Computed values

DFT-r2SCAN predicts that the (001) surface of ScPtIn2 (Cmcm) (15.1 Å film) has a density of states within about 0.2 eV of the Fermi energy of 0.473 states/eV per atom.
DFT-PBEsol gives the ZrIrPdAl(110) surface (F-43m, no. 216) (6.7 Å film) a density of states within about 0.2 eV of the Fermi energy of 0.570 states/eV per atom.
DFT-r2SCAN predicts that the Ru4FeIr4(101) surface (I4/mmm, no. 139) (13.6 Å film) has a density of states within about 0.2 eV of the Fermi energy of 1.072 states/eV per atom, an electron spin polarization in an energy window around E_F of -3.85 % and a maximum local spin moment of 3.187 μ_B.
vdW-DF-C09 predicts that Zr4Mn (I4/m, no. 87) has a density of states within about 0.2 eV of the Fermi energy of 1.109 states/eV per atom.
DFT-PBEsol predicts that the (001) surface of Ca4FeO5 (I4/m) (9.4 Å film) has a density of states within about 0.2 eV of the Fermi energy of 0.291 states/eV per atom, an electron spin polarization in an energy window around E_F of -100 % and a maximum local spin moment of 3.501 μ_B.
BEEF-vdW predicts that a (110)-cut slab of Fe2Ge (about 11 Å thick, with Mn for the outermost Fe) has a density of states within about 0.2 eV of the Fermi energy of 0.867 states/eV per atom, an electron spin polarization in an energy window around E_F of -4.72 % and a maximum local spin moment of 2.237 μ_B.
r²SCAN+D4 predicts that an atomically thin sheet of AgBrCl (P2_1/m, no. 11) (1 layer) has a density of states within about 0.2 eV of the Fermi energy of 1.023 states/eV per atom.
DFT-HSE06 gives the WMo2Cr(110) surface (P4/mmm, no. 123) (6.5 Å film) a density of states within about 0.2 eV of the Fermi energy of 0.622 states/eV per atom.
DFT-r2SCAN predicts that the Sc4RuPd3(110) surface (P4/mmm, no. 123) (11.3 Å film) (remark: doubtful) has a density of states within about 0.2 eV of the Fermi energy of 0.606 states/eV per atom.
DFT-r2SCAN gives the (11-20) surface of AuInSb (P3m1) (6.1 Å film) a density of states within about 0.2 eV of the Fermi energy of 0.342 states/eV per atom.
DFT-PBEsol predicts that a (001)-cut slab of SrMg2Ag (about 13 Å thick, with Cd for the outermost Mg) (remark: doubtful) has a density of states within about 0.2 eV of the Fermi energy of 0.538 states/eV per atom.
SOGGA predicts that the (101) surface of Rh5Pt2 (I4/mmm) (8.0 Å film) has a density of states within about 0.2 eV of the Fermi energy of 1.755 states/eV per atom.
mBEEF gives the Ti4MnRh3(110) surface (P4/mmm, no. 123) (10.5 Å film) a density of states within about 0.2 eV of the Fermi energy of 0.798 states/eV per atom.
DFT-r2SCAN gives Zr2RuGe2 (P4/mbm, no. 127) a density of states within about 0.2 eV of the Fermi energy of 0.317 states/eV per atom.
DFT-r2SCAN gives AgCu9 (P4/m) a density of states within about 0.2 eV of the Fermi energy of 0.279 states/eV per atom.
DFT-r2SCAN predicts that Sc4Pd2NiZn (R-3m, no. 166) has a density of states within about 0.2 eV of the Fermi energy of 0.705 states/eV per atom.
r²SCAN+rVV10 predicts that HfTiCu (P4/nmm, no. 129) has a density of states within about 0.2 eV of the Fermi energy of 0.495 states/eV per atom.
DFT-r2SCAN gives the BaCuSn2(001) surface (Cmcm, no. 63) (6.9 Å film) a density of states within about 0.2 eV of the Fermi energy of 0.736 states/eV per atom.
TASK predicts that an atomically thin sheet of NiSe2 (P-3m1, no. 164) (5 layers) has a density of states within about 0.2 eV of the Fermi energy of 0.402 states/eV per atom.
DFT-r2SCAN gives the Ti2VC(11-20) surface (P6_3/mmc, no. 194) (5.9 Å film) a density of states within about 0.2 eV of the Fermi energy of 0.940 states/eV per atom.
BEEF-vdW gives the (010) surface of Ca3Pd2Sn3 (C2/m) (4.6 Å film) (remark: doubtful) a density of states within about 0.2 eV of the Fermi energy of 0.448 states/eV per atom.
DFT-HSE06 gives the PdPtGe(11-20) surface (P3m1, no. 156) (4.1 Å film) (remark: doubtful) a density of states within about 0.2 eV of the Fermi energy of 0.422 states/eV per atom.
HISS gives a (010) film of Ru3Ga2Al (about 13 Å thick ({110} on the underlying cubic axes), with Si for the outermost Ga) a density of states within about 0.2 eV of the Fermi energy of 0.298 states/eV per atom.
optB88-vdW predicts that the (010) surface of SrRhBi (P21/m) (4.5 Å film) has a density of states within about 0.2 eV of the Fermi energy of 0.933 states/eV per atom.
optB88-vdW gives the SrRhAs(001) surface (P2_13, no. 198) (9.7 Å film) a density of states within about 0.2 eV of the Fermi energy of 0.515 states/eV per atom.
DFT (LDA) predicts that the MoNiAs(10-10) surface (P-62m, no. 189) (20.6 Å film) has a density of states within about 0.2 eV of the Fermi energy of 0.774 states/eV per atom.
DFT (LDA) gives the Ti5In(010) surface (Amm2, no. 38) (5.9 Å film) (remark: doubtful: the cells may differ in a second way, such as a distortion that only some of them made, so their differences needn't come from the stated change) a density of states within about 0.2 eV of the Fermi energy of 1.625 states/eV per atom.
DFT-HSE06 gives the Ca2AuGe2(010) surface (C2/m, no. 12) (8.9 Å film) a density of states within about 0.2 eV of the Fermi energy of 0.266 states/eV per atom.
DFT-HSE06 predicts that La2ScGe2 (P4/mbm) has a density of states within about 0.2 eV of the Fermi energy of 0.568 states/eV per atom.
HISS predicts that Ca2Pd2Au3 (C2/m, no. 12) has a density of states within about 0.2 eV of the Fermi energy of 0.252 states/eV per atom.
DFT-HSE06 gives the CaPdCuGa(11-20) surface (R3m, no. 160) (17.1 Å film) a density of states within about 0.2 eV of the Fermi energy of 0.382 states/eV per atom.
DFT-r2SCAN predicts that the (100) surface of Sc4TiSb5 (I4/mmm) (8.1 Å film) has a density of states within about 0.2 eV of the Fermi energy of 0.472 states/eV per atom.